Simulation summary

formula, space group, case, method, remark, result
CuSe2Cl, P21/c, "sheet, 3 layers", HSE06+D3(BJ), -, conduction band minimum below the vacuum level 4.79 eV
Zn₃Pd₂Sc₃, P6̄2m, "neutral palladium interstitial, 24-atom simulation cell, with respect to the elemental phases", vdW-DF-cx, doubtful: it includes the strain energy of another functional's geometry, defect formation enthalpy ΔH_f -1.54 eV
Zn₅MgSTe₂Se₃, Pm, -, r²SCAN, -, formation enthalpy -0.85 eV atom⁻¹
V11Ir, Immm, "(001) surface, 12.5 Å film", HSE06, -, WF 4.92 eV
Pd₆NiV, P4/mmm, -, HSE06, -, N(E) within ~0.4 eV of E_F 0.674 states/eV per atom
Zr₆C₃N₂, C2/m, -, HSE06, -, N(E) within ~0.4 eV of E_F 0.260 states/eV per atom
Ga₅N₂As₂Sb, R3m, -, HSE06, -, calculated largest spacing between adjacent energy levels near the Fermi level 0.379 eV; calculated gap between the highest occupied and lowest unoccupied levels 0.379 eV
Ag₄LaBa₃, P4/mmm, "(110) facet, 8.3 Å thick film", PBEsol, -, calculated electronic band gap 0.00 eV
Ni₄Pt₄Co, I4/mmm, -, PBEsol+DMFT, -, largest persistent d-electron local moment in the paramagnet 1.346 μ_B; highest instantaneous on-site magnetic moment of the d electrons 1.806 μ_B; quasiparticle mass enhancement 2.196
IrCaO₃, R3̄, "(0001) facet, 4.8 Å thick film", PBEsol, -, WF 1.69 eV
NiCoGe, Pmc2₁, "(100) facet, 9.4 Å thick film", r²SCAN, -, mean NN distance 2.374 Å; geometric slab thickness excluding atomic radii 8.077 Å; smallest interatomic separation 2.337 Å
PtMg₂, I4/mcm, -, PBEsol, -, N(E) within ~0.4 eV of E_F 0.315 states/eV per atom
In₄Ag, I4/m, "(001) facet, 7.3 Å thick film", r²SCAN+SOC, doubtful: the cell's symmetry or starting geometry may have kept it from a lower structure, surface formation energy 0.31 J m⁻²
InPbCsBr₆, P312, -, HSE06, -, calculated electronic band gap 3.56 eV
InAgS₂, Pmn2₁, "arsenic atom occupying a sulfur lattice site (next to 1 Ag and 3 In), 1 out of 16", r²SCAN, -, a 4.104 Å; lattice parameter b 8.329 Å; cell parameter along the c axis 5.855 Å; average nearest-neighbor distance at the 4-coordinate dopant site 2.603 Å; ΔV_atom/V_atom 0.235 %
Ag₁₃Pd₃, Amm2, -, r²SCAN+SOC, -, N(E) within ~0.4 eV of E_F 0.248 states/eV per atom
KLaSSe, R3m, "(11-20) surface, 10.8 Å film", PBEsol, -, ionization energy 4.33 eV
TaNbC2, R3m, "(11-20) surface, 9.3 Å film", r²SCAN+SOC, doubtful: it includes the strain energy of another functional's geometry, surface formation energy 3.47 J m⁻²
CdSeO₄, Pmn2₁, "(100) facet, 13.1 Å thick film", LDA, -, ionization energy 8.16 eV
Mg4ZnIn5, P4/mmm, "(110) surface, 8.9 Å film", BEEF-vdW, doubtful: it includes the strain energy of another functional's geometry, surface formation energy 0.54 J m⁻²
SnSbAs₂, R3m, "cadmium atom occupying an antimony lattice site, 1 out of 7", rVV10, -, substitution energy E_sub 0.16 eV
Cs2CaI2Cl2, I4/mmm, -, PBEsol, doubtful: two programs disagree under PBEsol, CBM effective mass 0.59 m_e
Ga₃AgCa₂Ge₄, P4̄m2, -, mBEEF, -, N(E) within ~0.4 eV of E_F 0.320 states/eV per atom
ordered Mg₀.₁₂₅Zn₀.₈₇₅O, C2/m, -, HSE06, -, calculated largest spacing between adjacent energy levels near the Fermi level 2.998 eV; calculated gap between the highest occupied and lowest unoccupied levels 2.998 eV
Al₂B₄N₅P, P1, "carbon atom occupying a nitrogen lattice site (site 2 of 3), 1 out of 15", HSE06+D3(BJ), -, calculated largest spacing between adjacent energy levels near the Fermi level 2.062 eV; calculated gap between the highest occupied and lowest unoccupied levels 0.000 eV; total magnetization of the cell 1 μ_B; maximum atom-resolved spin moment 0.279 μ_B
InSr₂NaBr₆, R3, "neutral strontium vacancy (site 2 of 2), 30-atom simulation cell, with respect to the elemental phases", PBEsol, doubtful: a reported test of magnetic order or of stability may not show what is said of it, defect formation enthalpy ΔH_f 5.17 eV
Ni₃Pt₂Co, P3m1, "(112̄0) facet, 3.9 Å thick film", PBEsol, -, surface formation energy 2.42 J m⁻²
GaCuRhTa, F4̄3m, -, r²SCAN+SOC, doubtful: the gap is so narrow that the bands may be crossed or inverted, calculated minimum direct band gap 0.954 eV
Al₃Ni₃Co, Imm2, -, MACE-MPA-0 (machine-learned potential), -, bulk modulus B 153 GPa
Ca8PN4, F-43m, "(001) surface, 10.5 Å film", vdW-DF-C09, doubtful: so small a gap may close between the k-points, calculated electronic band gap 0.08 eV
Al₂InP₂Sb, P3m1, "(112̄0) facet, 8.1 Å thick film", r²SCAN, -, conduction band minimum below the vacuum level 4.03 eV
Ta₂Hf₂S₅Se₃, P3m1, -, r²SCAN+D3(BJ), -, N(E) within ~0.4 eV of E_F 0.332 states/eV per atom